Calculations on a pair made of Zr at the Al position and Zr at the Al position in α-alumina [R-3c, No. 167] (spin-1/2 center with charge -1 and approximate inversion symmetry (C_i)) with DD-PBE0 on HSE06 geometries yield a sum of Al atomic spin populations of 0.03 electrons, a sum of O atomic spin populations of 0.30 electrons and a sum of Zr atomic spin populations of 0.67 electrons.

Calculations on Sc on Al's site next to interstitial N in wurtzite AlN [P63mc] (charge 0, spin 1/2, about Cs symmetry) with DFT-HSE06 yield a sum of Al atomic spin populations of 0.08 electrons, a sum of N atomic spin populations of 0.93 electrons and a sum of Sc atomic spin populations of -0.01 electrons.